First-principles data

monoclinic Al2B3N6Sc (No. 8), zinc dopant on an aluminum site (Zn_Al) (site 2 of 2), 1 of 6 replaced / HSE06 / a-axis length 11.20 Å / cell parameter along the b axis 2.843 Å / unit-cell parameter c 6.588 Å / average distance from the impurity site to the 4 nearest atoms 1.963 Å / per-atom volume change ΔV/V0 -0.077 %